Calculated properties

- OH-terminated amorphous InGaZnO₄ (6.9 OH/nm²), reaction O-AlEt2* + H2O → O-AlEt(OH)* + C2H6 (co-reactant's ligand exchange; following O-H* + AlEt3 → O-AlEt2* + C2H6; the grafted Al is bonded to one O and one OH of the surface), A = 1.16 nm² per surface cell: RPBE//r2SCAN+rVV10 (remark: r2SCAN+rVV10 missed its lab check on barriers; one patch of a glass that a learned potential made; the reference surface relaxed to a lower form) activation barrier (from the adsorbed state) 0.85 eV, transition-state energy (relative to the separated reactants) 0.70 eV, reverse barrier (from the adsorbed products) 1.15 eV
- gas-phase reaction Rh(CH2CHCHCH2)Cp → RhCp + CH2CHCHCH2: r2SCAN-D4//PBE0-D3(BJ) (remark: not checked against measurements) reaction enthalpy at 298 K 346.4 kJ/mol
- bare Ru(0001), bis(ethylcyclopentadienyl)ruthenium adsorbed on a full inhibitor layer of thiophene (bound by thiophene → C4H4S*; 2.5 per nm²), 1.57 nm² cell: transition-state theory on r2SCAN+rVV10 (remark: not checked against measurements; with estimated vibrations) Arrhenius activation energy of molecular desorption (250 °C) 0.92 eV, log10 of the prefactor of molecular desorption in s⁻¹ (250 °C) 18.2, log10 of the rate constant of molecular desorption in s⁻¹ (150 °C) 7.3, log10 of the rate constant of molecular desorption in s⁻¹ (250 °C) 9.4, log10 of the rate constant of molecular desorption in s⁻¹ (350 °C) 10.8
- hydroxylated α-cristobalite SiO₂(101) (4.9 OH/nm², single silanols), etch step (*NH)(*O)2SiF + CH3F(g) → (*NH)(*O)SiF2 + *OCH3 (CH3F breaking the Si-O back bond; NH in place of one of the site's O neighbours), simulation cell of 1.63 nm²: HSE06-D3(BJ)//r2SCAN+rVV10 with a ωB97M-V cluster correction (remark: not checked against measurements) adsorption energy before reaction (negative if bound) -0.41 eV, reaction energy (from the separated reactants to the product) 1.05 eV
- hydroxylated alpha-Al₂O₃ (0001) carrying 15.3 × 10¹⁴ bridging OH/cm², band of the antisymmetric Mo-O stretch of O bonded to two Al and Mo (mixed with the bend of OH bonded to two Al; skeletal bend at Al bonded to six O; one mode per cell) at the reacting site after the step O-H* + O-MoF5* → (O)2MoF4* + HF (earlier: MoF6 binds at O-H and loses F as HF), in-plane cell area of 1.4 nm²: rev-vdW-DF2 (remark: not checked against measurements; the product may have lower forms; less sure, as it couples to atoms that were held) infrared intensity (per cell, field normal to the surface) 22 km/mol
- Tl₅La₃ [Cmcm], DFT-r2SCAN optimised structure, b0 < a0 < c0: LAK ballistic conductance per area (across the (111) plane) 0.232 ×10¹⁵ S/m²
- gaseous Mo(NH3), name: amminemolybdenum: B2GP-PLYP-D3(BJ)//ωB97X-D3(BJ) (remark: not checked against measurements; a ground state's spin is unsure) vertical ionization energy 5.48 eV, adiabatic ionization energy 5.28 eV, vertical electron affinity 0.26 eV
- the gas-phase dissociative electron attachment e⁻ + SnH3(SiH3) → SnH3⁻ + SiH3: PBE0-D3(BJ)//ωB97X-D3(BJ) (remark: not checked against measurements) thermochemical threshold energy at 0 K 0.95 eV
- isolated rhenium atom on a free-standing hexagonal BN monolayer with a quadruple vacancy, formed by removing one B atom and the three atoms bonded to it: HSE06+rVV10 on r2SCAN+rVV10 geometries (remark: the same calculation in r2SCAN+rVV10 missed its lab check; the path didn't fully converge) energy relative to an adatom on the pristine sheet (at the transition state for passing through) -3.47 eV
- gas-phase dissociation MoCl4(NMe2) → MoCl3(NMe2) + Cl: B2GP-PLYP-D3(BJ)//ωB97X-D3(BJ) (remark: not checked against measurements; spin-contaminated) bond dissociation energy at 0 K 2.29 eV
- diffusion of the interstitial C along the Σ5 (210)[001] symmetric tilt grain boundary in L12 Al3Sc: r2SCAN meta-GGA (remark: not checked against measurements) migration barrier (along [001]) 1.07 eV, migration barrier (along [1-20]) 1.32 eV, migration barrier in the easiest direction minus the bulk's -0.91 eV, migration barrier in the easiest direction minus the bulk's, plus the segregation energy -1.30 eV
- AlN(000-1) with adsorbed H, reaction Mg(C5H5)2(g) + H* → MgC5H5* + C5H6(g) (exchange with a surface group; the molecule's C atom bonds to the surface group's H atom, and the rest of the molecule stays on the surface) at a surface N atom, 0.75 ML H coverage, 1.00 nm² surface cell: ωB97M-V//r2SCAN+rVV10 (remark: not checked against measurements; crowded by its periodic images; includes a rearrangement after desorption) overall barrier (largest rise from any state to a later one, desorption included) 1.64 eV
- NH₂/H-terminated Si(100)-(2×1) (one of each per dimer, all NH₂ on the same side of the dimer row), band of the rock of CH3 bonded to Si (the highest in wavenumber of 3 such; 3 modes per cell) at the reacting site after the step N-H* + SiMe3(NMe2) → N-SiMe3* + HNMe2, in-plane cell area of 1.2 nm²: r2SCAN+rVV10 (remark: the product may have lower forms) share of the named motion in the band 71 %
- additional ruthenium atom in the amorphous Si₄O₅N₂ matrix, q = +1, mean over supercells: DD-PBE0 on r2SCAN geometries (remark: not checked against measurements; a learned potential made the glass) barrier to migrate 10 Å from its lowest site 1.74 eV
- wurtzite Al₀.₇₅Sc₀.₂₅N with 12.5% Lu on the cation sublattice, single-domain, fully relaxed Al₃₀Sc₁₂Lu₆N₄₈ supercell, one special quasi-random structure: DFT (PBEsol) (remark: the same calculation in r2SCAN+rVV10 missed its lab check) piezoelectric constant d33 34.0 pm/V, piezoelectric constant d31 -12.3 pm/V, piezoelectric constant d15 -2.5 pm/V, piezoelectric constant d33,f of a clamped film (along c) 15.86 pm/V
- PbAgY [P-62m], after r2SCAN structural relaxation: r2SCAN + spin-orbit coupling + Boltzmann transport with a constant mean free path (remark: not checked against measurements) transverse orbital magnetoresistance Δρ/ρ (averaged over three axes, with field times mean free path at 100 T nm) 3.7 %, transverse orbital magnetoresistance Δρ/ρ (averaged over three axes, with field times mean free path at 1000 T nm) 110 %, longitudinal orbital magnetoresistance Δρ/ρ (averaged over three axes, with field times mean free path at 100 T nm) 1.1 %, longitudinal orbital magnetoresistance Δρ/ρ (averaged over three axes, with field times mean free path at 1000 T nm) 18 %
- gaseous FeO(OH), name: hydroxooxoiron: ωB97M-V//ωB97X-D3(BJ) (remark: not checked against measurements; a ground state's spin is unsure; spin-contaminated) vertical ionization energy 10.27 eV
- gas-phase bond fission of AlI₃ yielding AlI₂ + I: PBE0-D3(BJ)//ωB97X-D3(BJ) (remark: not checked against measurements) bond dissociation energy at 0 K 3.28 eV
- zinc-blende InAs [F-43m], C on As's site, charge -1, no free-carrier scattering: PBEsol (partly with r2SCAN force constants) + T-matrix and Boltzmann transport (remark: the same calculation in r2SCAN missed its lab check on dopants that give free carriers; the defect's scattering is probably a little low; the host's gap nearly or wholly closes in this functional) lattice thermal conductivity at 300 K (1e17 defects/cm³) 20.8 W/(m K), lattice thermal conductivity at 300 K (1e18 defects/cm³) 20.7 W/(m K), lattice thermal conductivity at 300 K (1e19 defects/cm³) 19.9 W/(m K), lattice thermal conductivity at 300 K (1e20 defects/cm³) 15.4 W/(m K), lattice thermal conductivity at 300 K (1e21 defects/cm³) 8.05 W/(m K)
- boron nitride [F-43m], Mg replacing B, [defect] = 1×10²⁰ cm⁻³, q = -1, ignoring scattering from mobile carriers: r2SCAN + T-matrix and Boltzmann transport (remark: this method missed its lab check on dopants that give free carriers; the defect's scattering is probably a little low) lattice thermal conductivity at 200 K 714 W/(m K), lattice thermal conductivity at 400 K 314 W/(m K), lattice thermal conductivity at 600 K 255 W/(m K)
- Al3Ti [I4/mmm], antisite disorder, D022 structure, long-range order parameter 0.00, where 1 is ordered and 0 random, atoms at rest, averaged over directions: LDA + Kubo-Greenwood on PBEsol geometries (remark: not checked against measurements; a cell changed shape, which a film might not allow) residual resistivity 113 μΩ cm
- C [Fd-3m], interstitial H, charge -1: r2SCAN meta-GGA distance from H to C (the 2 nearest C) 1.16 Å, stretching force constant between H and C (the 2 nearest C) 4.5 eV/Å², distance from H to C (the 3rd to 8th nearest C) 2.00 Å, stretching force constant between H and C (the 3rd to 8th nearest C) 4.5 eV/Å²
- Sn-substituted HfO₂ with the tetragonal P42/nmc structure and an Sn cation fraction of 12.5%, no applied stress, one SQS realization with cell contents Hf₂₈Sn₄O₆₄: r2SCAN+rVV10 (remark: this method missed its lab check; the tetragonal cell is distorted, and is tetragonal only on average) mean static permittivity (at fixed strain) 40.8, lowest principal static permittivity (at fixed strain) 17.1, middle principal static permittivity (at fixed strain) 45.0, highest principal static permittivity (at fixed strain) 60.4
- gas-phase electron-impact dissociative ionization e + OAc → CO₂⁺ + CH₃ + 2e, parent molecule: the neutral radical of the acetato ligand: PBE0-D3(BJ)//ωB97X-D3(BJ) (remark: not checked against measurements) thermochemical threshold energy at 0 K 13.19 eV
- non-crystalline Si₃N₄ with 4.3 surface NH₂ and 4.3 surface NH per square nanometer, reaction Ru(tmm)(CO)3 → Ru(tmm)(CO)2* + CO (Ru(tmm)(CO)3 = tricarbonyl(trimethylenemethane)ruthenium) at a full inhibitor layer of acetic acid (bound by AcOH + NH2* → C2H3O2* + NH3; 4.3 per nm²), less one molecule per cell,, A = 1.16 nm² per cell: HSE06-D3(BJ)//r2SCAN+rVV10 (remark: not checked against measurements; its edge-sharing tetrahedra may be unusually reactive; one patch of a glass that a learned potential made; the slab has a lower form) transition-state energy (relative to the separated reactants) 1.12 eV, activation barrier (from the adsorbed state) 1.78 eV, shift of the transition-state energy by the inhibitor (inhibited less uninhibited surface, each at its best site) 0.28 eV, reaction energy (from the separated reactants to the adsorbed products) 0.58 eV, reaction energy (from the separated reactants to the separated products) 0.76 eV
- WAl₅ [P6₃22], after r2SCAN structural relaxation: LAK + Boltzmann transport with a constant mean free path (remark: the same calculation in r2SCAN missed its lab check) ordinary weak-field Hall coefficient at 295 K (negative if electron-like) (field along a) -5.65 ×10⁻¹⁰ m³/C, ordinary weak-field Hall coefficient at 295 K (negative if electron-like) (field along c) -0.200 ×10⁻¹⁰ m³/C, ordinary weak-field Hall coefficient at 295 K (negative if electron-like) (averaged over directions) -3.84 ×10⁻¹⁰ m³/C
- gold [Fm-3m], substitutional Sb on the Au site at the (111) intrinsic stacking fault: r2SCAN (VASP) (remark: not checked against measurements) segregation energy (on the site nearest the fault plane, negative if bound) -0.107 eV
- unpassivated Si(100) with a p(2×2) asymmetric-dimer structure compared to a-HfO₂ with 6.7 OH sites per square nanometer, initial uptake of methylsilane with no inhibitor, precursor supplied at 10 Pa: transition-state theory on rev-vdW-DF2//r2SCAN+rVV10 (no better than guessing on published processes) (remark: this method missed its lab check on sticking probabilities; first steps on ideal surfaces, not a film's selectivity; one patch of a glass that a learned potential made; the limits are for a further step that takes 1 s or no time; this approach missed its lab check on selectivity; uptake on bare Si may be too low) lower limit of log10 of the uptake rate on bare Si over that on HfO2 (600 °C) 1.1, upper limit of log10 of the uptake rate on bare Si over that on HfO2 (600 °C) 2.8
- WSi2 [I4/mmm], Co migration by the interstitial mechanism: PBEsol on r2SCAN geometries (remark: not checked against measurements) migration barrier (along [001]) 3.89 eV, upper bound on the migration barrier (in all three dimensions) 3.89 eV
- Cl-loss channel forming InHCl⁻ in DEA to gaseous InHCl₂: ωB97M-V//ωB97X-D3(BJ) (remark: not checked against measurements) thermochemical threshold energy at 0 K 1.76 eV
- BPSG oxide with atomic ratios B/Si = 3/14 and P/Si = 2/14 (simulation cell Si₂₈B₆P₄O₇₅), reaction P-O + H2O → P-OH + H-O of one molecule with one P-O bond, single representative site, bond length 1.56 Å, bond angle 147° at the leaving O, nearest neighbors 4 O for the attacked P and 1 P and 1 Si for the leaving O: r2SCAN+rVV10 (remark: barely checked against measurements; the glass is a bond-switching model; other bonds change too; probably about 0.2 eV too low, to judge by coupled cluster on molecules; the highest of 2 saddles; the H passes by way of another atom; includes the molecule's move from another atom, where it may react more easily; a higher saddle may lie on the way) activation barrier (from the molecule's lowest state beside the bond) 1.76 eV
- perovskite SrHfO3 with 1 Sr for Hf and 1 O vacancy in 8 formula units, lowest arrangement found, stress-free, space group P1: DFT (PBEsol) (remark: not checked against measurements) lowest zone-center optical phonon (39-atom cell, no LO-TO splitting) 50 cm-1, highest zone-center optical phonon (39-atom cell, no LO-TO splitting) 796 cm-1